## MoTiSiGe$_3$ (C2, no. 5), biaxial ε$_∥$ = -1.5%, (010) plane
optB88-vdW results
remark: doubtful
energy relative to the unstrained cell: 5.974 meV/atom

## Ga$_2$BiSbO$_8$ (Immm, no. 71)
GGA-PBEsol results
shear modulus (Hill average): 84.33 GPa
Young's modulus (Hill average): 218.9 GPa
Poisson's ratio (Hill average): 0.298
longitudinal speed of sound in a polycrystal: 6.332 km/s
transverse speed of sound in a polycrystal: 3.399 km/s
elastic Debye temperature: 503.0 K

## HfZrCSe (P6$_3$mc, no. 186)
OFR2 results
calculated band gap: 0.0 eV

## La-Ni-Bi compound LaNiBi (P6$_3$/mmc, no. 194)
r²SCAN results
formation energy: -0.7 eV/atom

## VSeCl (P21/m)
rVV10 results
remark: doubtful: the run may have ended in a false, metastable or unconverged electronic or spin state
density of states within about 0.4 eV of the Fermi level: 0.603 states/eV per atom
spin polarisation near the Fermi level: -15.55 %
highest zone-centre vibration of the computed cell: 368.5 cm⁻¹
largest spin moment on one atom: 0.317 μB

## Zr-Ru-Co-Ga compound ZrRuCoGa (F-43m, no. 216)
PET-OMat-S (machine-learned potential) results
remark: without LO-TO splitting
highest zone-center phonon frequency: 216 cm-1

## Ga3B2P5 (Imm2)
AM05 results
volume: 16 Å³/atom

## InGaSbAs (P4/nmm, no. 129)
HSE results
calculated band gap: 0.0 eV

## Na1 Rb1 S4 Sb2 (C2)
MACE-MPA-0 (machine-learned potential) results
remark: doubtful: it relaxed to a cell whose proportions differ from the given one's by over 8%
formation energy: -0.7 eV/atom

## lanthanum iron aluminum germanide LaFeAl$_4$Ge$_2$ (R-3m, no. 166)
HSE12 results
volume: 19 Å³/atom

## Nb-Ni-Ru compound Nb$_8$Ni$_3$Ru (C2/m, no. 12), -3% biaxial strain in (001), no Poisson relaxation
PET-OMAD-S (machine-learned potential) results
lowest optical phonon at the zone centre (negative if imaginary): 62.35 cm⁻¹

## ScFe (Pm-3m)
LDA results
calculated band gap: 0.0 eV